* an adlayer of NO on Si-terminated ZrSi2(021) (axes c < a < b), 0.92 nm² cell: r2SCAN+rVV10//rev-vdW-DF2 (remark: not checked against measurements; lies above a mixture of thinner and denser layers in rev-vdW-DF2) mean adsorption energy per adsorbate (negative if bound) (3.3 per nm²) -2.58 eV
* non-crystalline InGaZnO$_{4}$ formed by cooling at 270 kelvin per picosecond, O atom (bonded to 1 Ga and 3 Zn at 1.83 to 2.08 Å), undefected host, quenched structure no. 3: HSE06 on r2SCAN geometries (remark: such values missed their lab check; a learned potential made the glass) quadrupole coupling C_Q of ¹⁷O -1.89 MHz
* F-43m InAs containing 5.6×10²⁰ cm⁻³ of Cd_In defects (3.12% of In sites), ordered neutral dopants, r2SCAN+rVV10 lattice parameters of the pristine host, spin-orbit coupling neglected: r2SCAN (remark: the same calculation in HSE06 missed its lab check) computed change in the band gap on doping (between the host-like band edges) 0.001 eV
* YF$_{3}$(010) facet, reaction YI* + 2 F* → Y vacancy + YF2I(g) at a top Y atom (originally bonded to 8 F), 1.66 nm² surface cell: r2SCAN+rVV10 (remark: not checked against measurements) desorption energy of the etch product 6.41 eV
* cyclo[C(CH$_{2}$CH$_{3}$)(SiCl$_{3}$)CHCHCHCH] adsorbate on the Si-terminated (111) surface of NiSi$_{2}$: detailed balance with unit sticking on rev-vdW-DF2 (remark: this method missed its lab check on binding energies) log10 of the desorption rate constant in s⁻¹ (200 °C) 9.7, log10 of the desorption rate constant in s⁻¹ (300 °C) 11.3, log10 of the desorption rate constant in s⁻¹ (400 °C) 12.4
* rutile TiO2 with 1 Si for Ti in 8 formula units, (110) film clamped to the lattice of RuO2, space group P1, the ideal rutile cell's axes a ≤ b: r2SCAN+rVV10 (remark: not checked against measurements; for one orientation of the dopants; the cell is polar, so this may be a frozen ferroelectric's response; undoped rutile TiO2 comes out much too soft; includes local shifts around the defects) ionic polarization from formal charges 12.6 μC/cm²
* MoO$_{2}$I$_{2}$ + NH$_{3}$ → Mo(NH$_{2}$O)(OH)I$_{2}$ addition transition state in the gas phase, step 2 of 2 on the triplet surface: ωB97X-D3(BJ) magnitude of the imaginary frequency 420 cm-1, total Hirshfeld charge on the first reactant's atoms -0.48 e, net spin population on the first reactant's atoms 1.94
* HfO$_{2}$(-111) (monoclinic, clean surface), one impact of a neutral 75 eV Ar atom, incident along the normal, aimed at a point 0.1 Å from the highest Hf atom, on a line that passes 1.69 Å from O at the top and 0.10 Å from Hf 0.9 Å below the top, slab at 0 K: r2SCAN molecular dynamics (remark: the pseudopotentials make the closest collision's repulsion too high; one trajectory, not a mean) greatest depth of the Ar (below the host's highest atom, negative above it) -0.29 Å, closest approach of the projectile to any Hf atom 1.26 Å, closest approach of the projectile to any O atom 1.86 Å, greatest recoil energy of any of the slab's O atoms 7.36 eV, greatest recoil energy of any of the slab's Hf atoms 38.95 eV
* a free-standing (110) film of 4 cation layers cut from rutile (P42/mnm) TiO2, at +2% biaxial strain, bare: one-shot HSE06 on r2SCAN+rVV10 orbitals and geometries (remark: not checked against measurements; one-shot gaps come out too wide in this compound; the k-mesh can miss a band edge) electron affinity (from the bulk band edge, mean of both faces) 4.17 eV
* amorphous SiO2 with 4.1 OH per nm², gain peak (mostly the skeletal bend at C bonded to two C and Si) in the infrared difference spectrum (after less before, reacting groups only, field normal to the surface, 20 cm-1 line width) of the step O-H* + SiPh(OMe)3 → O-SiPh(OMe)2* + MeOH, 1.5 nm² cell: r2SCAN+rVV10 (remark: such values missed their lab check in r2SCAN+rVV10; one small patch, and a learned potential made the glass; the product may have lower forms) harmonic wavenumber 1149 cm-1
* 4H-SiC [P63mc], As on Si's site next to interstitial O, 4H polytype, charge +1, on the Si site with 4 C at 1.88 to 1.89 Å and the C site with 4 Si at 1.88 to 1.90 Å, atom: O with 1 C at 1.38 Å and 2 Si at 1.60 to 2.05 Å, part of the defect: HSE06 ΔSCF on r2SCAN geometries (remark: such values missed their lab check) core-level O 1s binding-energy shift (relative to O on C's site at charge +2) -1.66 eV
* rhombohedral Sb2Te3 [R-3m], As on Te's site, on the 6c site with 3 Sb neighbours at a mean 3.00 Å, in the growth that favours it most, with chemical potentials relative to the elements of 0 eV for As and -0.2 eV for Te: r2SCAN+rVV10 with HSE06 band edges (remark: an unsure finite-size correction; not checked against measurements) formation energy with Fermi level at valence band top (charge -1) 0.33 eV, formation energy with Fermi level in mid gap 0.11 eV